| Compound | Space group | Case | Theory | Remark | Result |
|---|---|---|---|---|---|
| Ti4ZnSiC2 | P-6m2 | - | PET-OMat-S (machine-learned potential) | - | lowest optical phonon at the zone centre (negative if imaginary) 90.41 cm⁻¹ |
| Ga2SbS4 | I4/m | (001) plane strained biaxially by +2.4%, remaining dimensions unchanged | HSE06 | without LO-TO splitting | top optical phonon 394 cm-1 |
| KGaSe2 | C2/c | biaxially strained by +1.6% in the (001) plane | PBEsol | - | lowest optical phonon at the zone centre (negative if imaginary) 26.14 cm⁻¹; mean electronic relative permittivity 4.706; long-wavelength refractive index (mean over directions) 2.169 |
| Ba2YK5S6 | C2/m | - | DD-r2SCANH | - | calculated smallest direct gap 3.202 eV |